Computed values

At the DFT (PBEsol) level, V7Ti5 in P-3m1, No. 164 shows a compression modulus of 151 GPa. At the r2SCAN meta-GGA level, a Cd substitutional on Al in AlTaTi2C2 in P-3m1, No. 164 (25% Cd-doped) shows a unit cell dimension a of 3.087 Å, a c-axis lattice parameter of 18.91 Å, an average nearest-neighbor distance at the 12-coordinate dopant site of 3.075 Å and a volumetric strain based on volume per atom of 1.524 %. According to HSE06 hybrid DFT, Al2Ga2BAs5 in R3m, No. 160 has a computed smallest direct gap of 0.784 eV. According to DFT (PBEsol), the (11-20) surface of NiAs-type MgTe in P63/mmc (12.5 Å film) has an EA of 4.4 eV. At the r2SCAN+D3(BJ)-ATM level, the (100) facet of Na2RbSbO4 in I-42m, No. 121 (film thickness 11.9 Å) shows a VBM depth below vacuum of 6.7 eV. According to r2SCAN meta-GGA, a neutral Cu antisite on the Ru site in ZnCu2RuSc4 in R-3m, No. 166 (relative to the pure elements, supercell of 32 atoms) has a defect formation energy of 0.8 eV. At the PET-MAD-S 1.6 (machine-learned potential) level, TiZrLaBaN5 in I4/mmm, No. 139 shows a volume per atom of 15 Å³ per atom. According to PBEsol+DMFT, NiPtW6 in P4/mmm, No. 123 has a largest long-lived d-shell local moment in the paramagnetic state of 0.053 μ_B and a maximum short-time (τ = 0) d-shell moment of 1.066 μ_B. According to PBEsol+DMFT, Co8W in I4/mmm, No. 139 has a largest long-lived d-shell local moment in the paramagnetic state of 0.459 μ_B, a maximum short-time (τ = 0) d-shell moment of 1.531 μ_B and a quasiparticle mass enhancement 1/Z of 1.783. At the DFT (PBEsol) level, a (110) slab of ZnAgPtSc (approx. thickness 9 Å, Cd instead of the outermost Ag) shows a vacuum work function of 4.0 eV. According to r2SCAN meta-GGA, a neutral Pt antisite on the Ag site in AgPt7 in Fm-3m, No. 225 (32-atom host supercell) has an average outward relaxation of the first-neighbor shell around the defect of -0.010 Å and a max. displacement of host atoms of 0.010 Å. At the DFT-LDA level, Zr substituting for Cu in 2H-CuAlO2 in P63/mmc (1 in 8) shows a total spin magnetic moment of the cell of 1.005 μ_B and a max. atomic spin moment m_s of 0.332 μ_B. According to MACE-MPA-0 (machine-learned potential), Hf5ScMn2Ru4 in I4/mmm has a transverse wave speed c_T in a polycrystalline solid of 2.747 km s⁻¹ and a Debye temperature Θ_D from the average sound velocity of 356.5 K. According to HSE06 hybrid DFT, SnSi2Ge3 in Cmc21, No. 36 (remark: doubtful: it includes the strain energy of another functional's geometry) has a formation energy per atom of 0.1 eV atom⁻¹. According to HSE06 hybrid DFT, the (100) facet of TlHgCl in P4/nmm, No. 129 (film thickness 6.5 Å) has a computed smallest direct gap of 2.963 eV. According to HSE06+D3, a sheet of AsS2 in C2 (2 layers) has an average nearest-neighbor distance of 2.173 Å, a thickness between the outermost atoms of 7.796 Å and a mean interlayer d-spacing of 5.084 Å. According to r2SCAN+rVV10+SOC, an I substitutional on Te (site 2 of 3) in Cd3SeTe2 in P-4m2, No. 115 (1 out of 8) (remark: doubtful: it includes the strain energy of another functional's geometry) has a substitutional energy of 0.8 eV. According to OFR2, a neutral missing Cu atom in Sn2CuAg5 in Fmm2, No. 42 (32-atom host supercell) has a D(E) averaged from about 0.4 eV below to about 0.4 eV above E_F of 0.294 states/eV per atom. At the r2SCAN meta-GGA level, Fe2MoCr3 in Amm2, No. 38 (remark: doubtful) shows a formation energy per atom of 0.2 eV atom⁻¹. According to DFT (PBEsol), the (100) facet of NiAg2Sr2O2Se2 in I4/mmm, No. 139 (film thickness 7.9 Å) has a D(E) averaged from about 0.2 eV below to about 0.2 eV above E_F of 0.438 states/eV per atom, a spin polarisation near the Fermi level of -40.97 % and a max. atomic spin moment m_s of 0.511 μ_B. According to HSE12+SOC, the (110) facet of GaNi2Ti in P4/mmm, No. 123 (film thickness 6.4 Å) has a computed bandgap energy of 0.0 eV. According to HSE06 hybrid DFT, a Pd substitutional on Ag (site 4 of 9) in Sn4Ag9Au3 in P3m1, No. 156 (11.1% Pd-doped) has a D(E) averaged from about 0.4 eV below to about 0.4 eV above E_F of 0.265 states/eV per atom. According to MS-PBEl, AlGaLa in P63/mmc, No. 194 has a D(E) averaged from about 0.4 eV below to about 0.4 eV above E_F of 0.599 states/eV per atom. According to PBEsol+DMFT, a (110) slab of PdCoLaP2 (~8 Å thick ({100} of the parent tetragonal lattice), outermost Co replaced by Fe) has a largest long-lived d-shell local moment in the paramagnetic state of 1.620 μ_B, a maximum short-time (τ = 0) d-shell moment of 2.210 μ_B and a quasiparticle mass enhancement 1/Z of 2.309. According to PET-MAD-S 1.6 (machine-learned potential), a neutral Ag vacancy in SrAg2BiF8 in P-1 (36-atom cell, from the pure elements) (remark: doubtful) has a defect formation energy of 2.2 eV. According to r2SCAN meta-GGA, the (11-20) facet of WCrN2 in R3m, No. 160 (film thickness 4.3 Å) (remark: not the ground state) has a surface energy per unit area of 2.4 J/m2. At the DFT (PBEsol) level, the (11-20) surface of HgSbAs in R3m (7.8 Å film) shows an average nearest-neighbor distance of 2.737 Å, a separation of the film's two opposite outermost atomic planes of 6.769 Å and a smallest interatomic separation of 2.605 Å. According to r2SCAN-L, a neutral Mo-on-Co antisite in MoCoNi2Si5 in I-4m2 (45-atom cell) has a D(E) averaged from about 0.4 eV below to about 0.4 eV above E_F of 0.403 states/eV per atom. According to HSE06 hybrid DFT, Er substituting for Nb in Mg3Nb6O11 in P-3m1 (1 in 12) (remark: doubtful) has a total spin magnetic moment of the cell of 2 μ_B and a max. atomic spin moment m_s of 2.928 μ_B. At the DFT-LDA level, a Cl substitutional on S in ZnY6Te3S2 in C2/m, No. 12 (1 out of 6) shows a D(E) averaged from about 0.4 eV below to about 0.4 eV above E_F of 0.455 states/eV per atom. At the MACE-MPA-0 (machine-learned potential) level, ScLaAs2Te2 in Pmn21, No. 31 shows a transverse wave speed c_T in a polycrystalline solid of 2.179 km s⁻¹ and a Debye temperature Θ_D from the average sound velocity of 244.2 K. According to DFT (PBEsol), the (11-20) facet of Ge5S2Se2Te in R3m, No. 160 (film thickness 5.9 Å) has a surface energy per unit area of 0.4 J/m2.